Simulation summary

Q: What does HSE give for LiVP2O7 (#4)?
A: The electronic permittivity is 2.78, the refractive index is 1.67, the birefringence is 0.062, the reflectance below the gap is 0.062 and the electronic polarisability is 11.5 Å³ per formula unit.

Task: estimate the HSE result for Na4P2Se6 (#64).
Answer: electronic permittivity 4.70, refractive index 2.17, birefringence 0.105, reflectance below the gap 0.136 and electronic polarisability 40.4 Å³ per formula unit